{"compound": "alpha-Al2O3", "space_group": "R-3c", "system": "interstitial W, charge +2, spin 1, about S6 symmetry, nucleus: Al with 6 O at 1.82 to 2.00 Å, 3.71 Å from the atom with the most spin, mean of 6 alike", "method": "DD-PBE0 on HSE06 geometries", "²⁷Al quadrupolar coupling constant [MHz]": -3.17, "integrated spin magnetization in the atom's Voronoi volume [electrons]": 0.003}
{"compound": "AlN (aluminium nitride)", "system": "Ti at the Al position, charge 0, spin 1/2, about Cs symmetry, nucleus: Al with 4 N at 1.87 to 1.90 Å, 3.13 Å from the atom with the most spin, mean of 2 alike", "method": "r2SCAN on HSE06 geometries", "remark": "the sign means little, as η is near 1", "²⁷Al quadrupolar coupling constant [MHz]": -1.70}